DFT results

Within r2SCAN+rVV10, the band of the O-H stretch of weakly hydrogen-bonded OH bonded to Si (the higher in wavenumber of 2 such; 2 modes per cell) at the reacting site before the step O-HfCl3* + glycol → O-HfCl2(OCH2CH2OH)* + HCl (earlier: HfCl4 binds at O-H and loses Cl as HCl) on α-cristobalite SiO2(101) surface with 4.9 single silanol groups per nm² (A_cell = 1.6 nm²) (remark: such values missed their lab check in r2SCAN+rVV10; rough for a hydrogen-bonded group) is found to have a Morse estimate of the anharmonic vibrational wave number of 3589 cm-1.

The band of the N-H stretch of weakly hydrogen-bonded NH bonded to two Si (one mode per cell) at the reacting site after the step Ru(chd)(CO)3 → Ru(chd)(CO)2* + CO (chd = 1,3-cyclohexadiene) on β-Si3N4(0001) functionalized with NH2 at 6.0/nm² and NH at 6.0/nm² (A_cell = 1.5 nm²) was studied in r2SCAN+rVV10 (remark: such values missed their lab check in r2SCAN+rVV10; the product may have lower forms; rough for a hydrogen-bonded group), where its Morse estimate of the anharmonic vibrational wave number equals 3293 cm-1.

Within r2SCAN+rVV10, the band of the O-H stretch of hydrogen-bonded OH bonded to two Al and Ti (the lower in wavenumber of 2 such; one mode per cell) at the reacting site after the step O-SiMe3* + TiCl4 → O-TiCl3* + SiMe3Cl (earlier: SiMe3(NMe2) binds at O-H and loses NMe2 as HNMe2) on hydroxylated α-Al2O3(0001), with 15.3 bridging OH per nm² (1.4 nm² cell) (remark: such values missed their lab check in r2SCAN+rVV10; the product may have lower forms; rough for a hydrogen-bonded group) is found to have a Morse estimate of the anharmonic vibrational wave number of 3204 cm-1.